DFT results

PBEsol gives a free-standing 2D crystal of CuBr an avg. NN distance rNN of 2.442 angstrom, a distance between the outermost atomic planes of 3.567 angstrom, a lattice constant a of 3.851 angstrom and a mean Br-site bond distance (CN = 4) of 2.480 angstrom.
PBE gives monoclinic Zn2CdMgO4 [#6] (+1.6% biaxial strain in the (001) plane, other dimensions held) an avg. NN distance rNN of 2.041 angstrom, a shortest Zn nearest-neighbour distance of 1.985 angstrom and a distance from Zn to its farthest first-shell neighbor of 2.061 angstrom.
PBE predicts that rhombohedral Ni2CoTeO6 [#146] (+3% shear strain between [11-20] and [0001]) has an avg. NN distance rNN of 1.999 angstrom, a shortest Ni nearest-neighbour distance of 2.019 angstrom and a distance from Ni to its farthest first-shell neighbor of 2.161 angstrom.
PBEsol gives Ga4SbAs3 [P-43m] (+3% uniaxial strain along [110], other dimensions held) an avg. NN distance rNN of 2.503 angstrom, a shortest Ga nearest-neighbour distance of 2.488 angstrom and a distance from Ga to its farthest first-shell neighbor of 2.622 angstrom.
PBE gives B2 AuMg (+3% biaxial strain in the (111) plane, other dimensions held) an avg. NN distance rNN of 2.861 angstrom, a shortest Au nearest-neighbour distance of 2.861 angstrom and a distance from Au to its farthest first-shell neighbor of 2.937 angstrom.
PBE gives a free-standing 2D crystal of CuAuO4Cl2 an avg. NN distance rNN of 1.734 angstrom, a distance between the outermost atomic planes of 2.743 angstrom, a lattice constant a of 3.954 angstrom, a b of 7.122 angstrom and a mean Cl-site bond distance (CN = 2) of 2.358 angstrom.
PBE+D3(BJ) gives rhombohedral Ga2B3N4As [#160] (+2.4% biaxial strain in the (0001) plane, other dimensions held) an avg. NN distance rNN of 1.717 angstrom, a shortest Ga nearest-neighbour distance of 1.845 angstrom and a distance from Ga to its farthest first-shell neighbor of 2.005 angstrom.
PBEsol predicts that Sc5GaN6 [C2/m] (on the lattice of Sc5InN6) has an avg. NN distance rNN of 2.239 angstrom and a mean Ga-site bond distance (CN = 6) of 2.235 angstrom.
PBE predicts that tetragonal CuLaOSe [#129] (+2% biaxial strain in the (110) plane, other dimensions held) has an avg. NN distance rNN of 2.476 angstrom, a shortest Se nearest-neighbour distance of 2.551 angstrom and a distance from Se to its farthest first-shell neighbor of 2.551 angstrom.
PBE predicts that beta-quartz SiO2 (+3% shear strain between [11-20] and [1-100]) has an avg. NN distance rNN of 1.623 angstrom, a shortest Si nearest-neighbour distance of 1.620 angstrom and a distance from Si to its farthest first-shell neighbor of 1.627 angstrom.
PBEsol predicts that cubic NiVSi [#216] (on the lattice of TaNiSi) has an avg. NN distance rNN of 2.430 angstrom and a mean V-site bond distance (CN = 4) of 2.430 angstrom.
PBEsol predicts that rutile (TiO2) (+4.5% shear strain between [100] and [001]) has an avg. NN distance rNN of 1.930 angstrom, a shortest Ti nearest-neighbour distance of 1.930 angstrom and a distance from Ti to its farthest first-shell neighbor of 1.978 angstrom.
PBE gives SrMg2CaH8 [P-3m1] (on the lattice of SrMg2FeH8) an avg. NN distance rNN of 1.940 angstrom and a mean Ca-site bond distance (CN = 6) of 2.036 angstrom.
PBEsol predicts that tetragonal Ag2Na3 [#123] (+3% shear strain between [100] and [001]) has an avg. NN distance rNN of 3.060 angstrom, a shortest Ag nearest-neighbour distance of 2.965 angstrom and a distance from Ag to its farthest first-shell neighbor of 3.178 angstrom.
PBEsol gives tetragonal ZrHf3O8 [#111] (+2% biaxial strain in the (001) plane, other dimensions held) an avg. NN distance rNN of 2.073 angstrom, a shortest Hf nearest-neighbour distance of 2.062 angstrom and a distance from Hf to its farthest first-shell neighbor of 2.077 angstrom.
LDA predicts that a sheet of HfZrN2Br2 (+6% uniaxial strain in its plane, at right angles to a shortest lattice vector, other dimensions held) has an avg. NN distance rNN of 2.334 angstrom, a distance between the outermost atomic planes of 6.301 angstrom, a shortest Br nearest-neighbour distance of 2.817 angstrom and a distance from Br to its farthest first-shell neighbor of 3.189 angstrom.
PBE gives a free-standing 2D crystal of TiSe2 an avg. NN distance rNN of 2.565 angstrom, a distance between the outermost atomic planes of 3.100 angstrom, a lattice constant a of 3.540 angstrom and a mean Ti-site bond distance (CN = 6) of 2.565 angstrom.
PBEsol gives cubic Cs3Sb (+2.4% uniaxial strain along [110], other dimensions held) an avg. NN distance rNN of 3.914 angstrom, a shortest Sb nearest-neighbour distance of 3.912 angstrom and a distance from Sb to its farthest first-shell neighbor of 3.983 angstrom.
r2SCAN gives monoclinic Ti2SrBaO6 [#8] (+4.5% shear strain between [100] and [010]) an avg. NN distance rNN of 2.061 angstrom, a shortest O nearest-neighbour distance of 1.857 angstrom and a distance from O to its farthest first-shell neighbor of 2.201 angstrom.
PBEsol predicts that NaTl-type InLi has an avg. NN distance rNN of 2.935 angstrom, a lattice constant a of 6.778 angstrom and a mean In-site bond distance (CN = 8) of 2.935 angstrom. In experiments on it, a = 6.8 Å (B32).
PBE predicts that a free-standing 2D crystal of Sn3SSe5 has an avg. NN distance rNN of 2.693 angstrom, a distance between the outermost atomic planes of 3.233 angstrom, a lattice constant a of 3.835 angstrom, a b of 19.91 angstrom and a mean Sn-site bond distance (CN = 6) of 2.717 angstrom.
PBE gives a free-standing 2D crystal of PtTiS2Te2 (on the lattice of ZrPtS2Te2) an avg. NN distance rNN of 2.495 angstrom, a distance between the outermost atomic planes of 3.057 angstrom and a mean Ti-site bond distance (CN = 6) of 2.628 angstrom.
PBEsol predicts that CaCdO2 [P4/mmm] (on the lattice of CaCuO2) has an avg. NN distance rNN of 2.054 angstrom and a mean Cd-site bond distance (CN = 4) of 1.912 angstrom.
PBEsol predicts that a sheet of GaAlTe2 (+1.6% biaxial strain in its plane) has an avg. NN distance rNN of 2.581 angstrom, a distance between the outermost atomic planes of 4.988 angstrom, a shortest Al nearest-neighbour distance of 2.477 angstrom and a distance from Al to its farthest first-shell neighbor of 2.685 angstrom.